{"formula": "Co3NiIn12", "sg": "Amm2", "case": "at 3 GPa", "xc": "GGA-PBEsol", "density of states within about 0.4 eV of the Fermi level [states/eV per atom]": 0.420}
{"formula": "tetragonal Sn4Ta4TeSe3", "sg": "I4mm, #107", "case": "+1% biaxial strain in the (001) plane", "xc": "HSE06+D3(BJ)", "density of states within about 0.4 eV of the Fermi level [states/eV per atom]": 0.349, "energy relative to the unstrained cell [meV/atom]": 1.932, "mean in-plane stress, positive in tension [GPa]": 1.607}